Cr-Mn-Fe compound CrMnFe (space group P3m1) | r2SCAN | nearest neighbours (Cr–Fe) 2.47 Å | nearest neighbours (Cr–Mn) 2.50 Å
Cs2TeI2Br4 (space group I4/mmm) | r2SCAN+rVV10 | nearest neighbours (Te–Br) 2.72 Å | nearest neighbours (Te–I) 2.93 Å | nearest neighbours (Cs–Br) 3.94 Å
LuHS (space group P-6m2) | r2SCAN | nearest neighbours (Lu–H) 2.10 Å | nearest neighbours (Lu–S) 2.79 Å
Ba2Au2Bi (space group Immm) | r2SCAN+rVV10 | nearest neighbours (Au–Au) 2.79 Å | nearest neighbours (Au–Bi) 3.21 Å | nearest neighbours (Ba–Au) 3.31 Å
C8H5NO2 (space group P-1) | r2SCAN+rVV10 | nearest neighbours (H–O) 0.99 Å | nearest neighbours (C–H) 1.08 Å | nearest neighbours (C–N) 1.16 Å | nearest neighbours (C–O) 1.25 Å | nearest neighbours (C–C) 1.37 Å
strontium bismuth gallium oxide Sr2BiGaO6 (space group P2_1/c) | r2SCAN | nearest neighbours (Ga–O) 1.99 Å | nearest neighbours (Bi–O) 2.10 Å | nearest neighbours (Sr–O) 2.52 Å
Li7N2Cl (space group R-3m) | r2SCAN | nearest neighbours (Li–N) 1.91 Å | nearest neighbours (Li–Cl) 2.51 Å
Ra2NpCmO6 (space group C2/m) | r2SCAN | nearest neighbours (Np–O) 2.14 Å | nearest neighbours (Cm–O) 2.33 Å | nearest neighbours (Ra–O) 2.80 Å
Zr5Pb3As (space group P63/mcm) | r2SCAN | nearest neighbours (Zr–As) 2.71 Å | nearest neighbours (Zr–Zr) 3.02 Å | nearest neighbours (Zr–Pb) 3.04 Å
Ti-Nb-Ga compound Ti2NbGa2 (space group P4/mbm) | r2SCAN | nearest neighbours (Ga–Ga) 2.48 Å | nearest neighbours (Ti–Ga) 2.58 Å | nearest neighbours (Nb–Ga) 2.77 Å
cesium neodymium actinium telluride Cs3NdAc2Te6 (space group C2/m) | r2SCAN+rVV10 | nearest neighbours (Nd–Te) 3.22 Å | nearest neighbours (Ac–Te) 3.33 Å | nearest neighbours (Cs–Te) 3.80 Å
Cs3AsTe3 (space group C2/m) | r2SCAN+rVV10 | nearest neighbours (As–Te) 2.61 Å | nearest neighbours (Cs–Te) 3.63 Å
NaGa(CO3)2 (space group R-3) | r2SCAN | nearest neighbours (C–O) 1.28 Å | nearest neighbours (Ga–O) 1.98 Å | nearest neighbours (Na–O) 2.38 Å
NaTl2AsF6 (space group Fm-3m) | r2SCAN | nearest neighbours (As–F) 2.06 Å | nearest neighbours (Na–F) 2.26 Å | nearest neighbours (Tl–F) 3.05 Å
Sr2Ir3AuGe4 (space group P-4m2) | r2SCAN | nearest neighbours (Ir–Ge) 2.47 Å | nearest neighbours (Au–Ge) 2.58 Å | nearest neighbours (Sr–Ge) 3.31 Å
lanthanum iodide LaI4 (space group P-1) | r2SCAN+rVV10 | nearest neighbours (I–I) 2.86 Å | nearest neighbours (La–I) 3.14 Å